Simulation summary

Compound, Symmetry, Case, Method, Remark, Result
an As vacancy near the interface of HfO2 on GaAs(110), -, "0.9 Å into the GaAs from interface 1, the upper (110) face of GaAs against HfO2, at a site bonded to 3 Ga + 1 Hf", HSE06, one site in one model; this method missed its lab check, "isotropic hyperfine coupling constant A_iso of the 69Ga nucleus with the most spin density, charge state +2 1458.5 MHz"
amorphous indium gallium oxide with an atomic In:Ga ratio of 3:1, -, "O atom (bonded to 3 In; 2.82 Å from the defect) at an O vacancy holding one H (charge +1; as H on metal; the missing O was bonded to 4 In; nearest metals In at 2.0 Å, In at 2.2 Å, In at 2.4 Å, In at 2.6 Å and In at 3.3 Å)", r2SCAN, such values missed their lab check; a learned potential made the glass, C_Q(¹⁷O) 5.40 MHz; electric-field-gradient (EFG) asymmetry η 0.15
β-Si3N4, No. 176, "substitutional Fe on the Si site (Fe_{Si}), charge-state-specific ground-state geometry", r2SCAN, the spin is unsure; a doubtful electronic state; not checked against measurements, (0/-) thermodynamic transition level above the valence band edge 0.58 eV; ∂(ε(0/-1) − E_VBM)/∂P 17 meV/GPa; pressure coefficient of EC − ε(0/-1) -2 meV/GPa
N-vacancy defect near the interface between Si3N4 and GaN(1-100), -, "at a depth of 5.2 Å in amorphous Si3N4 from interface 2, 3-fold coordinated by Si", TASK, one site in one model; the same calculation in HSE06 missed its lab check, effective Hubbard correlation energy U of the defect at charge 0 0.32 eV
4H-SiC, -, "Ge–vacancy defect pair (Ge_{Si}–Vac_{C}), 4H stacking, q = 0, on lattice sites C (4 × Si, d = 1.89 Å) and Si (4 × C, d = 1.89–1.90 Å)", r2SCAN, such values missed their lab check, "initial-state C 1s core-level binding energy shift relative to the pristine crystal, averaged over 2 atoms at 2.5 Å from the defect center (lower value of 2 inequivalent site types at that distance) -0.03 eV; initial-state C 1s core-level shift (CLS, binding-energy scale) from pristine bulk for one atom in the shell 2.5 Å from the defect center, higher in value of the shell's 2 site classes 0.45 eV; initial-state C 1s core-level binding-energy shift relative to the perfect crystal, averaged over 2 atoms 3.1 Å from the defect center 0.44 eV; initial-state shift in C 1s core-electron binding energy (ΔCEBE) from its perfect-crystal value, for a single atom 3.6 Å from the defect center 0.49 eV; initial-state C 1s core-level binding-energy shift relative to the perfect crystal, averaged over 2 atoms 3.9 Å from the defect center -0.04 eV"
the reaction Al(CH3)3* → Al(CH3)2* + CH3* on Al-terminated Al3Ta(110) precovered with 8.6 Cl per nm², -, 1.4 nm² cell, r²SCAN+rVV10//rev-vdW-DF2, "the same calculation in rev-vdW-DF2 missed its lab check on clean surfaces' barriers; the layer has a lower arrangement that the search missed; the surface itself rearranges; counts from the reactant's rearranged layer; the top may be too high, as its layer is in a higher form than the reactant's; may include a further rebuilding of the surface; any barrier to entering the layer is left out; only an estimate, as no saddle converged", ETS relative to the gas-phase reactant 0.15 eV
wurtzite AlN, No. 186, "substitutional Mo on the Al site (Mo_{Al}), charge +2, spin 1/2, about Cs symmetry, nucleus: Mo with 4 N at 1.88 to 1.95 Å, part of the defect and with the most spin", r²SCAN on HSE06 geometries, "transition-metal guests' couplings missed their lab check; the orbital term is left out, and may be large", isotropic ⁹⁵Mo hyperfine coupling a 68.8 MHz; anisotropic ⁹⁵Mo hyperfine constant b (A∥ = a + 2b) 27.7 MHz
clean TiN(100) surface, -, "ordered monolayer of the phosphonic acid C11H26NO3P (R-PO(OH)2 → RPO3H* + ½ H2, R = 11-aminoundecyl)", rev-vdW-DF2, this kind of calculation missed its lab check, "packing density with the lowest energy per molecule among 3.2, 3.74 and 4.48 4.48 molecules/nm²"
wet chemical oxidation of the Ge-Si bond in SiGe (cluster model GeH(SiH3)(OH)-SiH3) by ClO⁻ in water, -, "microsolvated by 3 additional H2O, c(etchant) = 1 mol/L, oxidation in multiple steps", PBE0-D3(BJ)/SMD//B3LYP-D4, "this method missed its lab check; only the oxidant's O transfer was searched, and its Cl transfer may be much faster; ωB97M-V's barriers for Ge and SiGe are far above those from measured etch rates", "Gibbs free energy of activation ΔG‡ at 25 °C for the greatest climb from the reactants or any previously reached minimum 40.9 kJ mol⁻¹; log10 k (Eyring, per bond, k in s⁻¹, 25 °C, 1 M etchant) 5.6"
AlAs (F-43m) with C on 6.25% of the As sites (1.4×10²¹ cm⁻³), -, "periodic array of neutral dopants, at the undoped r2SCAN lattice, no spin-orbit coupling", TASK on r²SCAN geometries, not checked against measurements, ratio of free-hole concentration to dopant concentration 1
amorphous indium gallium oxide with an atomic In:Ga ratio of 1:2, -, "O atom (bonded to 2 In and 2 Ga; 3.32 Å from the defect) at interstitial H (charge +1; as a hydroxyl; nearest metals Ga at 2.3 Å, In at 2.7 Å, Ga at 3.1 Å, In at 3.3 Å and Ga at 3.3 Å)", LAK on r²SCAN geometries, such values missed their lab check; a learned potential made the glass, C_Q(¹⁷O) 1.40 MHz
SiHI2(ads) → SiHI(ads) + I(ads) over Si-precovered (14.4 per nm²) Ru/Si-terminated RuSi(110) of the CsCl type, -, periodic surface cell of 0.97 square nanometres, harmonic transition-state theory on optB88-vdW//rev-vdW-DF2, the same calculation in rev-vdW-DF2 missed its lab check on clean surfaces' barriers; the surface itself rearranges, log10 of the reverse reaction rate per site in s⁻¹ at unit coverages and 300 °C 7.2
diamond (C), -, "N–Sn defect pair (N_{C}–Sn_{C}), charge-state-specific ground-state geometry", DD-r²SCAN, -, "minimum principal component of the elastic dipole tensor, charge state +1, Fermi level at the valence band maximum (positive for expansion) 44.5 eV; middle eigenvalue of the elastic dipole tensor, charge state +1, EF at the valence band maximum (positive for lattice expansion) 49.0 eV; P1 in the +1 charge state for EF = Ev (elastic dipole principal values ordered P1 ≥ P2 ≥ P3, positive for dilatation of the crystal) 49.0 eV"
TaB2, No. 191, "vacancy-mediated Li diffusion, substituting for Ta, as a complex with a vacant Ta site", PBEsol on r²SCAN geometries, not checked against measurements, impurity–vacancy binding energy (positive if attractive) -0.01 eV
amorphous indium zinc oxide with an atomic In:Zn ratio of 1:5, -, "Zn atom (bonded to 4 O; 3.49 Å from the defect) at interstitial H (charge -1; as H on metal; nearest metals Zn at 1.7 Å, Zn at 1.7 Å, Zn at 2.1 Å, Zn at 2.6 Å and In at 3.1 Å)", r2SCAN, such values missed their lab check; a learned potential made the glass; usually not the lowest form at this charge, ⁶⁷Zn quadrupolar coupling constant C_Q 12.1 MHz; electric-field-gradient (EFG) asymmetry η 0.12
InAs (F-43m) with Hg on 1.56% of the In sites (2.8×10²⁰ cm⁻³), -, "periodic array of neutral dopants, at the undoped r2SCAN+rVV10 lattice, no spin-orbit coupling", TASK on r²SCAN geometries, not checked against measurements, "doping-induced valence band edge shift (aligned at the host cores) 0.074 eV; VBM spectral weight 92 %; VBM weight on Hg 2.9 %; CBM energy of the doped crystal relative to the pristine CBM, after alignment at the host cores 0.017 eV; Bloch spectral weight of the CB edge 100 %; CBM weight on Hg 0.8 %"
hydroxylated α-Al2O3(0001) slab carrying 15.3 bridging OH groups per square nanometer of surface, -, "C atom (bonded to O and 2 C; one of 6 alike) of intact adsorbed In(acac)3, surface coverage 0.73 nm⁻²", PBEsol ΔSCF on r²SCAN+rVV10 geometries, "its lab check passed, but had no case like this; less sure, as electrons probably drifted into a level that the hole pulls down", binding energy Eb of the carbon 1s level with respect to the vacuum level of the surface without adsorbates (calibrated to one measured line) 291.30 eV
"the second transition state in the aqueous oxidation of the Si-Si bond of Si(OH)F-Si on an edge of a ten-atom cage cut from silicon and capped with H, as on a (100) face (a cluster model of silicon) by H2O2 with NH3", -, "3 further explicit waters, etchant at 1 mol/L, its parts already together, multistep oxidation; at this point: Si-O forms, Si-Si breaks, O-O breaks and H transfer", B3LYP-D4/C-PCM, -, length of the Si–Si bond to the leaving group 2.501 Å; unsigned wavenumber of the imaginary mode 332 cm⁻¹
amorphous oxide with a metal composition of In:Ga:Zn = 1:2:1, -, "O atom (bonded to 1 In, 2 Ga and 1 Zn; 3.62 Å from the defect) at interstitial H (charge -1; as a hydroxyl; nearest metals Ga at 2.5 Å, Ga at 2.5 Å, Ga at 2.8 Å, In at 2.8 Å and In at 3.0 Å)", HSE06 on r²SCAN geometries, "such values missed their lab check; a learned potential made the glass; it may ionize in a larger cell; metals trap two of the electrons, and in HSE06 such forms are almost never as stable as charge +1; includes a lasting rearrangement of the glass", C_Q(¹⁷O) 1.47 MHz
clean Ge(100)-p(2×2) with buckled dimers, -, "C atom (bonded to 3 H and Al; one of 2 alike) of intact adsorbed AlMe3, surface coverage 0.78 nm⁻²", r²SCAN ΔSCF on r²SCAN+rVV10 geometries, "not checked against measurements; at best metastable, as a reacted form is lower", "ΔEB(C 1s) relative to gaseous Me3Al (reference C bound to 3 H and Al) -1.17 eV; C 1s core-level shift in the initial-state approximation, referenced to C bonded to 3 H and Al in gaseous Al(CH3)3 0.92 eV; relaxation part of the C 1s core-level binding-energy shift relative to C with 3 H and Al neighbors in isolated gas-phase trimethylaluminum -2.09 eV"
"ZrCl4 + HN(CH3)2 → Zr(N(CH3)2)Cl3 + HCl (protonolysis, gas phase)", -, -, ωB97X-D3(BJ), -, change in entropy from reactants to products at 298 K and 1 bar -4.2 J/(mol K); ΣZPE(products) − ΣZPE(reactants) -13.6 kJ mol⁻¹
cubic yttrium sesquioxide, Ia-3, "Mn-for-Y substitution, charge +1, spin 3/2, on the Y site with 6 O at a mean 2.28 Å, about S6 symmetry, nucleus: O with 1 Mn at 2.00 Å and 3 Y at 2.34 to 2.36 Å, 2.0 Å from the atom with the most spin, mean of 6 alike", HSE06, -, ¹⁷O isotropic hyperfine coupling constant 0.89 MHz; electron–nuclear dipolar coupling constant T for ¹⁷O (A∥ = A_iso + 2T) 4.39 MHz; quadrupolar coupling constant χ of oxygen-17 -4.96 MHz; EFG asymmetry (Vxx − Vyy)/Vzz 0.17; atomic spin population (Voronoi partitioning) -0.033 electrons; atomic s spin population ρs (PAW sphere) -0.001 electrons
adsorbate-free In2O3(111) in the bixbyite structure, -, "Br atom (bonded to 2 In of the surface) of reacted HBr (split into Br (on In) and H (on O)), surface coverage 0.56 nm⁻²", HSE06 ΔSCF on r²SCAN+rVV10 geometries, not checked against measurements; other products may be lower, "EB(Br 3d5/2) − EB(Br 3d5/2, Br bonded to H in HBr gas) -3.34 eV"
ZnO (space group P63mc) with 1.39% Mn occupancy of the Zn sites (5.9×10²⁰ Mn atoms per cm³), -, "periodic dopants in charge state q = 0, undoped lattice parameters from r2SCAN, w/o SOC", LAK on r²SCAN geometries, not checked against measurements; other states lie between the host-like edges, calculated shift in bandgap energy from the undoped to the doped crystal (host-like band edges) 0.048 eV